First-principles data

| Formula | Space group | System | Functional | Remark | Result |
|---|---|---|---|---|---|
| Ir | Fm-3m | randomly distributed substitutional Nb on Ir sites, 12.0 for every 100 atomic sites of the perfect crystal | r2SCAN on PBEsol geometries | - | density of states at the Fermi level 0.78 states/(eV atom) |
| the aqueous oxidation of the Ge-Si bond of Ge(OSiH3)(SiH3)2-SiH3 (a cluster model of SiGe under its native oxide) by H2O2 | - | 3 further explicit waters, etchant at 1 mol/L, multistep oxidation | ωB97M-V/SMD//B3LYP-D4 | this method missed its lab check; ωB97M-V's barriers for Ge and SiGe are far above those from measured etch rates | in vacuo electronic energy contribution to the free energy of activation at 25 °C -10.0 kJ/mol; ZPE contribution to ΔG‡ at 25 °C 5.4 kJ/mol |